DFT results

Crystal  Space group  Method  Remark  Result
Cl6 Cs2 K1 Tl1  Fm-3m, no. 225  r²SCAN+rVV10 shifted to the HSE06 gap  -  onset of direct absorption at 10 per μm 4.47 eV; direct absorption at 589 nm 0.00 per μm; efficiency of an ideal solar cell 0.5 μm thick by direct absorption 0.0 %
Nb4 Pt1 Ti4  Fmmm, no. 69  r²SCAN  -  energy of formation -0.22 eV/atom
Fe3 Ni6 Zn1  P2<sub>1</sub>/m, no. 11  r²SCAN  -  nearest neighbours (Ni–Ni) 2.42 Å; nearest neighbours (Fe–Ni) 2.46 Å; nearest neighbours (Ni–Zn) 2.48 Å
Sm(BH4)3  Fm-3c  r²SCAN  -  mean electron mass 0.73 m_e
Al1 Bi2 K3  Ibam, no. 72  r²SCAN+rVV10 shifted to the HSE06 gap  -  refractive index at long wavelengths 2.90; electronic permittivity 8.41; refractive index at 589 nm 3.27; birefringence at long wavelengths 0.213; birefringence at 589 nm 0.660; onset of direct absorption at 1 per μm 1.09 eV
Br1 Cl2 Mn1 Na1  Cmcm, no. 63  HSE06  -  sizes of the largest moments within atomic spheres (Mn) 4.52 μB
Er1 O4 Sb1  P2<sub>1</sub>/c, no. 14  r²SCAN shifted to the HSE06 gap  4f levels left out  onset of direct absorption at 1 per μm 4.48 eV; computed onset above band gap 0.17 eV; onset of direct absorption at 10 per μm 5.21 eV; direct absorption at 589 nm 0.00 per μm; efficiency of an ideal solar cell 0.5 μm thick by direct absorption 0.0 %
TlMnF4·H2O  C2/c  HSE06  -  computed band gap 3.53 eV
Ag2 La3 Zn1  P4/mmm, no. 123  r²SCAN  -  colour CIELAB (L*) 79; colour CIELAB (a*) -4; colour CIELAB (b*) 3; colour CIELAB (C*) 5
C<sub>9</sub>H<sub>10</sub>Br<sub>3</sub>NO  P-1, no. 2  r²SCAN+rVV10  -  energy of formation -0.10 eV/atom
C<sub>12</sub>H<sub>18</sub>Fe<sub>3</sub>N<sub>4</sub>O<sub>18</sub>  P-1, no. 2  r²SCAN+U+rVV10  -  other spins edge below the valence band top 0.27 eV; other spins edge above the conduction band bottom 0.01 eV
Fe1 Ge2 Mn3  Ibam, no. 72  r²SCAN  metallic, and in good metals electrons carry most of the heat  bulk over shear modulus 3.13; longitudinal sound speed 4.39 km/s; transverse sound speed 2.08 km/s; mean sound speed 2.34 km/s; Debye temperature 285 K; minimum lattice thermal conductivity 0.80 W/(m K)
Ge3 Sr5  I4/mcm, no. 140  r²SCAN  -  resistivity times mean free path along worst axis 491 ×10⁻¹⁶ Ω m²
Ni1 Zn2 Zr6  P-62m, no. 189  r²SCAN  -  wavelength (dip in reflectance) 700 nm; reflectance (dip in reflectance) 52 %
Cs1 H1 Pd1  Cmcm, no. 63  r²SCAN+rVV10  -  elastic constant (C44) 8.0 GPa; elastic constant (C55) 1.3 GPa; elastic constant (C66) 3.7 GPa
La2 S7 Th2  Imm2, no. 44  r²SCAN+SOC  -  valence spin splitting 0.00 meV; conduction spin splitting 0.00 meV